formula; space group; measured; theory; energy of formation [eV per atom]
Ag3Zn8AuSc4O16; P-3m1; -; r²SCAN; -2.06
Sn3Se4S; C2/m; -; r²SCAN+rVV10; -0.39
intermetallic FeRu2Al3; Cmmm; -; r²SCAN; -0.60
theta-TaN; P-6m2; TaN (phase not stated): formation enthalpy -243.3 kJ/mol (298 K); r²SCAN; -1.34